Computed values

formula	method	remark	step-foot site energy referenced to the terrace [eV]
single niobium adatom at a close-packed step of Ag(100)	PBEsol	the adatom is metastable, as it's lower once it enters or rearranges the surface	-0.602
Nb/Cu(111) (single adatom, B step, triangular microfacet)	RPBE	the adatom is metastable, as it's lower once it enters or rearranges the surface; functionals disagree on its spin	-0.902
single gold adatom at a close-packed step of Rh(100)	PBEsol	-	-0.298
Pt/Ir(111) (single adatom, B step, triangular microfacet)	r2SCAN+rVV10	the program warned about an electronic state	-0.969
one Co adatom at the A step of Pd(111), the step with a square microfacet	RPBE	the adatom is metastable, as it's lower once it enters or rearranges the surface; the slab's magnetism may be an artefact	-0.833
a single Au adatom at an A step (with a square microfacet) of Os(0001)	PBEsol	-	-0.993
Sb/Ti(0001) (single adatom, B step, triangular microfacet)	RPBE	-	-0.563
Cr/Au(111) (single adatom, B step, triangular microfacet)	r2SCAN+rVV10	-	-0.731
Al/Re(0001) (single adatom, B step, triangular microfacet)	PBEsol	-	-0.702